Calculated properties

DFT-LDA predicts that a chlorine substitutional on tellurium (Cl(Te)) in Sb1 Sc1 Te1 in I4/mmm, tetragonal (site fraction 1/10) (remark: doubtful: it includes the strain energy of another functional's geometry) has a substitutional energy of -1.12 eV. DFT (PBEsol) gives Mo6 Nb1(0001) in R-3m, rhombohedral (t_film = 19.1 Å) a theoretical electronic band gap of 0.00 eV. r2SCAN meta-GGA predicts that a palladium substitutional on gold (Pd(Au)) (10-fold site) in Au2 Cu2 Sn1 in I4mm, tetragonal (site fraction 1/10) has a mean density of states in a window of roughly ±0.4 eV centred on EF of 0.309 states/eV per atom. MN12-SX gives substitutional nickel (Ni(Sb)) in rhombohedral Sb (site fraction 1/32) a mean density of states in a window of roughly ±0.4 eV centred on EF of 0.237 states/eV per atom. r2SCAN meta-GGA gives Pt1 Rh2(110) in I4/mmm, tetragonal (t_film = 9.5 Å) an average nearest-neighbor distance ⟨dNN⟩ of 2.638 Å, a vertical distance between the film's topmost and bottommost nuclei of 7.590 Å and a min. internuclear distance of 2.601 Å. GW (G₀W₀@r2SCAN) gives a two-dimensional structure of ordered W0.5Mo0.5STe in Pm, monoclinic (1 monolayer) a theoretical electronic band gap of 2.16 eV. MACE-MPA-0 (machine-learned potential) gives O3 Se5 Zn4 in P-43m, cubic a frequency of the highest optical mode at Γ in the computed cell of 288.7 1/cm. MACE-MPA-0 (machine-learned potential) predicts that the (110) surface of MgAg2Zn in Fm-3m (11.3 Å film) has a surface energy per unit area of 0.78 J/m^2. r2SCAN meta-GGA gives Ga substituting for Ti in Ti3Se4 in P63/m (8.33% Ga) a mean density of states in a window of roughly ±0.4 eV centred on EF of 0.655 states/eV per atom. MS0 gives O5 Ti4(001) in I4/m, tetragonal (t_film = 8.3 Å) (remark: doubtful: it includes the strain energy of another functional's geometry) a surface energy per unit area of 0.92 J/m^2. OFR2 predicts that Fe2 Ga1 Ir1 Ru1 Ti2 Zn1 in I2_12_12_1, orthorhombic (remark: doubtful: it includes the strain energy of another functional's geometry) has a formation enthalpy of -0.43 eV atom⁻¹. HSE06 hybrid DFT predicts that the (10-10) surface of HfCu2Al in P63/mmc (3.6 Å film) has a mean density of states in a window of roughly ±0.2 eV centred on EF of 0.668 states/eV per atom.